First-principles data

| Compound | Space group | Theory | Result |
|---|---|---|---|
| BaKNbO₆Ti | Pm | r2SCAN | k²_max (thickness-shear mode) 88.8 % |
| BaNb₂O₆ | Cm | r2SCAN | k²_max (thickness-shear mode) 74.9 % |
| ordered CsTa₀.₄Nb₀.₆O₂F₂ | Pc | r2SCAN | k²_max (thickness-shear mode) 86.0 %; highest e31,f of a substrate-clamped film 8.91 C/m²; maximum piezoelectric energy-harvesting FOM (e31,f)²/(ε_0ε_r) 87.4 GPa |
| HfLi₂MgNb₂O₁₈W₃ | P1 | r2SCAN | k²_max (thickness-shear mode) 43.8 %; highest e31,f of a substrate-clamped film 3.73 C/m²; maximum piezoelectric energy-harvesting FOM (e31,f)²/(ε_0ε_r) 37.7 GPa |
| CaGeN₂ | P2₁2₁2₁ | r2SCAN+U | k²_max (thickness-shear mode) 19.2 %; highest e31,f of a substrate-clamped film 2.45 C/m²; maximum piezoelectric energy-harvesting FOM (e31,f)²/(ε_0ε_r) 38.5 GPa; figure of merit for sensing in a substrate-clamped film 15.7 GV/m |
| Cs3Na3Be3(BO3)4 | R3m | PBEsol | k²_max (thickness-shear mode) 3.2 %; highest e31,f of a substrate-clamped film 0.31 C/m²; maximum piezoelectric energy-harvesting FOM (e31,f)²/(ε_0ε_r) 1.5 GPa |
| AlBaGa₃N₆Th | P1 | r2SCAN | k²_max (thickness-shear mode) 9.2 %; highest e31,f of a substrate-clamped film 1.82 C/m²; maximum piezoelectric energy-harvesting FOM (e31,f)²/(ε_0ε_r) 17.7 GPa |